Simulation summary

1. amorphous InGaZnO4 quenched at 3 K/ps, O atom (bonded to 3 Ga; 3.06 Å from the defect) at an O vacancy (charge 0; the missing O was bonded to 2 In and 1 Zn; nearest metals Zn at 1.6 Å, In at 1.9 Å, In at 1.9 Å, Ga at 3.3 Å and Zn at 3.6 Å): r²SCAN (remark: such values missed their lab check; a learned potential made the glass) C_Q(¹⁷O) 4.90 MHz, quadrupolar asymmetry parameter ηQ 0.31